First-principles data

- Pt9Ag17As (R3m): DFT (PBEsol) cell volume per atom 16.0 Å3/atom
- Ti9O2N4 (P-3c1), (01-13) surface: DFT (r2SCAN) surface energy 2.31 J/m^2
- tetragonal Au1 Ga16 In15 Sb32 (I-4m2): hybrid DFT (HSE06) computed bandgap 0.00 eV
- macedonite (PbTiO3): hybrid DFT (HSE06) computed direct band gap 3.98 eV, computed band gap with SOC 3.05 eV
- orthorhombic Cu1 Li2 O2 (Immm): r2SCAN+U shear modulus 50 GPa, elastic modulus 129 GPa
- Ru4AlGe3 (P4/mmm), (104) surface: DFT (r2SCAN) surface energy 1.72 J/m^2
- monoclinic Hf1 O1 Zr2 (C2/c), (30-1) surface: DFT (r2SCAN) surface energy 2.01 J/m^2
- 4H-Ag (P63/mmc): r2SCAN+rVV10 density 10.57 g cm⁻³, signed distance to the hull of all other phases (positive above) 3 meV per atom, atomization energy per atom 3.17 eV/atom, density of states at the Fermi energy 0.26 per eV per atom; vs experimental value: Ag (Fm-3m): density = 10.49 g/cm³ (at STP), cohesive energy = 2.95 eV per atom (0 K)
- monoclinic Ag2 Al1 In1 Se2 Te2 (C2): r2SCAN+rVV10 computed bandgap 1.03 eV
- triclinic Cd2 Cu1 O8 P2 (P-1): r2SCAN+U formation energy from the elements -2.03 eV/atom
- trigonal ordered Mg0.2Zn0.8O (P3m1), (11-20) surface: PET-MAD, on structures that it relaxed and DFT didn't (remark: on (11−20), N next to Zn, H to O) dissociation barrier of adsorbed NH3 (MLIP, on MLIP-relaxed structures) 0.79 eV, MLIP transition-state energy for NH3 dissociation on MLIP-relaxed structures -0.70 eV, co-adsorption energy of neighbouring NH3 fragments from a machine-learning interatomic potential at its own optimised geometries -0.70 eV
- hexagonal Te1 Zn1 (P6422), Cu_Zn center: a hydrogen-like model (on r2SCAN+rVV10's band mass) (remark: a hydrogen-like estimate) acceptor level above the VBM 0.02 eV, deepest defect level measured from the nearest band edge 0.02 eV
- tetragonal ordered Sn0.5Ge0.5O2 (I41md): DFT (r2SCAN) shear modulus 107 GPa, elastic modulus 277 GPa
- orthorhombic Cu2 Hg1 S4 Si1 (Pmn21): r2SCAN+rVV10 weighted surface energy of the Wulff shape 0.486 J/m^2, formation energy ΔEf for a 5 nm crystallite -0.416 eV/atom
- chalcopyrite ZnSiP2 (I-42d), (110) surface: HSE06, as a correction to r2SCAN+rVV10 ionization energy (HSE06) 5.89 eV, EA (HSE06, most stable surface) 3.93 eV
- Ir4Al (I4/m), dilute Cu solute: DFT (r2SCAN) solution energy of Cu relative to its pure element -0.31 eV, copper solution energy E_sol at saturation -0.11 eV, Cu-induced volume change per dopant atom -1.8 Å3, enthalpy of solution at saturation relative to that from the pure element 0.20 eV
- monoclinic Cu1 Rh1 S4 (P21/c), (010) surface: DFT (r2SCAN) r²SCAN ΔE_ads(H) -0.48 eV
- monoclinic Ag2 Ga2 S3 Se1 (C2), Zn_Ga center: the study of a defect in DD-RSH-CAM (with r2SCAN's lattice and size correction) donor level below the CBM (DD-RSH-CAM) 2.18 eV, defect acceptor ionization energy EA − EV from DD-RSH-CAM 0.47 eV, min(ET − EV, EC − ET) for the deepest defect level in DD-RSH-CAM 0.47 eV
- orthorhombic Cl5 Cs2 I1 Sn2 (Amm2): r2SCAN+rVV10 magnetic moment 0.00 μB per atom
- orthorhombic Cd1 Mg2 S4 Zn1 (Pmn21): DFT (r2SCAN) electronic part of the relative permittivity at the r²SCAN level 4.51
- monoclinic C1 La1 Zn1 (C2/m): DFT (r2SCAN) (remark: the magnetic order is undecided) magnetic moment 0.07 μB per atom
- Co8Al16O (R-3m), no spin: DFT (r2SCAN) density 4.84 g cm⁻³, atomization energy per atom 4.39 eV/atom, density of states at the Fermi energy 0.529 per eV per atom
- orthorhombic Ag2 Cd1 Se4 Si1 (Pmn21): hybrid DFT (HSE06) minimum site-exchange energy of two unlike atoms 0.19 eV
- CaLaGe3 (Cmcm), (170) surface: DFT (r2SCAN) work function 3.59 eV